Formula & Method & Result \\
\hline
hafnium trisulfide (001)/lithium fluoride (100) interface & r²SCAN+rVV10 & W_sep 0.251 J m⁻²; shortest interatomic distance across the interface 3.17 Å; dipole-induced potential shift at the interface -0.0378 eV \\
P-3m1 PtSe2(0001) on R-3m Sb(0001) & r²SCAN+rVV10 & W_sep 0.317 J m⁻²; shortest interatomic distance across the interface 3.33 Å; ΔΦ (film relative to the substrate) 0.683 eV \\